DFT results

## AlMoO7V (space group #62)
r2SCAN, with a core hole results
mean EB(O 1s) with the core hole included: 528.34 eV
maximum O 1s BE difference between sites: 0.26 eV

## MnRh2O4 (space group Fd-3m)
r2SCAN, with a core hole results
mean EB(O 1s) with the core hole included: 529.87 eV
maximum O 1s BE difference between sites: 0.00 eV

## Mg4O5V (space group #87)
r2SCAN, with a core hole results
mean EB(O 1s) with the core hole included: 531.66 eV
maximum O 1s BE difference between sites: 0.04 eV

## γ-iron orthosilicate
r2SCAN, with a core hole results
mean EB(O 1s) with the core hole included: 531.36 eV
maximum O 1s BE difference between sites: 0.21 eV

## Gd3CuO6 (space group P-1)
r2SCAN, with a core hole results
mean EB(O 1s) with the core hole included: 527.69 eV
maximum O 1s BE difference between sites: 0.51 eV

## Nb2O7Sn2 (space group #12)
r2SCAN, with a core hole results
mean EB(O 1s) with the core hole included: 529.64 eV
maximum O 1s BE difference between sites: 0.50 eV

## Cu5O2(AsO4)2 (space group P-1)
r2SCAN, with a core hole results
mean EB(O 1s) with the core hole included: 529.86 eV
maximum O 1s BE difference between sites: 1.15 eV